DFT results

1. SrP2 (P2_1/c, #14), (001) surface plane, 5.9 Å thick film: r2SCAN CBM depth below vacuum 3.17 eV
2. TiNaK2OF5 (I4mm, #107), (100) surface plane, 8.8 Å thick film: PBEsol CBM depth below vacuum 3.03 eV
3. SrMnTeO6 (P312), (11-20) surface, 7.6 Å film: HSE12 CBM depth below vacuum 4.32 eV
4. AgBS2, (001)-oriented film, thickness ≈ 9 Å, indices referred to the ordered cell, Se substituted for the outermost S: PBEsol CBM depth below vacuum 4.22 eV
5. MgHg2Zn2Se5 (I-4m2), (100) surface, 6.2 Å film: r2SCAN CBM depth below vacuum 4.13 eV
6. ZnPS3, neutral P vacancy in a sheet, 30-atom cell: HSE06 (remark: doubtful) CBM depth below vacuum 4.57 eV
7. Hf2MgO5 (Cmcm, #63), (001) surface plane, 10.4 Å thick film: LAK CBM depth below vacuum 1.79 eV
8. RuPS (P2_1/c, #14), (100) surface plane, 10.7 Å thick film: HISS+SOC CBM depth below vacuum 4.70 eV
9. SnSSe (C2/c, #15), nanosheet, 2-layer slab: LDA CBM depth below vacuum 5.50 eV
10. PbMn2Br6, Cl substituting for Br (next to 3 Mn) in a sheet, 1 in 18: BEEF-vdW CBM depth below vacuum 4.58 eV
11. CeO2, (111) film, about 9 Å thick: r2SCAN CBM depth below vacuum 4.44 eV
12. PbKF2Br (Cmcm, #63), (100) surface plane, 8.9 Å thick film: r2SCAN CBM depth below vacuum 1.97 eV
13. Li4OBr2 (I4/mmm, #139), (100) surface plane, 9.7 Å thick film: r2SCAN CBM depth below vacuum 1.45 eV
14. CdBaS2 (Pnma, #62), (001) surface plane, 13.8 Å thick film: HISS CBM depth below vacuum 3.36 eV
15. TlCaI3, nanosheet: r2SCAN CBM depth below vacuum 2.49 eV
16. SnFBr (P2_1/m, #11), nanosheet, 2-layer slab: HSE06 CBM depth below vacuum 1.78 eV
17. AgLaSrSe3 (P2_1/m, #11), (100) surface plane, 15.3 Å thick film: HSE06 CBM depth below vacuum 3.75 eV
18. Zn4CdSe4Te (R3m, #160), (11-20) surface plane, 6.1 Å thick film: HSE06 CBM depth below vacuum 3.47 eV
19. IrLiRb2H6 (P-3m1, #164), (11-20) surface plane, 8.9 Å thick film: HSEsol+SOC CBM depth below vacuum 1.82 eV
20. NiPdF6 (R-3, #148), (11-20) surface plane, 9.8 Å thick film: PBEsol+U CBM depth below vacuum 7.32 eV
21. TiCdNa2O4 (I-4, #82), (100) surface plane, 12.7 Å thick film: HSE06 CBM depth below vacuum 3.15 eV
22. Zn2Ba2PAsO (Cm, #8), (010) surface plane, 10.1 Å thick film: PBEsol CBM depth below vacuum 2.90 eV
23. VGe2O6 (C2/c, #15), (001) surface plane, 5.2 Å thick film: HSE12s (remark: doubtful: this k-mesh is coarse for a metal) CBM depth below vacuum 5.32 eV
24. HgAsP (P3m1, #156), (11-20) surface plane, 5.2 Å thick film: PBEsol CBM depth below vacuum 3.83 eV
25. ScGeBiTe4 (R3m, #160), nanosheet, 1 monolayer: EV93 (remark: doubtful) CBM depth below vacuum 4.36 eV
26. GdBaO3 (R-3c, #167), (10-10) surface plane, 7.1 Å thick film: PBEsol CBM depth below vacuum 4.74 eV
27. VCoO4 (C2/m, #12), (001) surface plane, 11.8 Å thick film: r2SCAN CBM depth below vacuum 5.58 eV
28. TlCdF2Br (P4mm), sheet, 1 layer: r2SCAN+rVV10 (remark: doubtful) CBM depth below vacuum 1.89 eV
29. Zn3Cd2MgS6 (P31m, #157), (10-10) surface plane, 11.7 Å thick film: PBEsol CBM depth below vacuum 3.93 eV
30. ordered Sn0.5Ge0.5O2 (I4_1md, #109), (110) surface plane, 9.2 Å thick film: TM CBM depth below vacuum 5.93 eV
31. AgBO2 (C2/c, #15), (001) surface plane, 5.7 Å thick film: HSE06 CBM depth below vacuum 3.44 eV
32. Bi2SSe2, neutral Se vacancy (3-fold site) in a sheet, 35-atom cell: r2SCAN (remark: doubtful) CBM depth below vacuum 5.07 eV